NH3(ads) → NH2(ads) + H(ads) on Mo(110) at a N(CH3)2 precoverage of 4.5 nm⁻², 1.12 nm² cell by harmonic transition-state theory on RPBE//rev-vdW-DF2 (remark: the barrier may be too high, as the path starts above the reactants' lowest state; the layer rearranges into a higher form than its reference, and a lower one may exist; any barrier to entering the layer is left out) -> log₁₀ of the reaction probability per gas-surface collision at 300 °C, without blocking by the layer -12.3